| formula | space group | functional | volume [Å^3/atom] |
|---|---|---|---|
| V5Pd25Te8 | I4/m | DFT-PBEsol | 18.8 |
| RbH6Si12C12O3I | P21/m | DFT-r2SCAN | 12.5 |
| Mg8Ga11Sn8As27 | I-4, No. 82 | DFT-r2SCAN | 25.6 |
| HfS2 | Fd-3m, No. 227 | r2SCAN+D4 | 22.9 |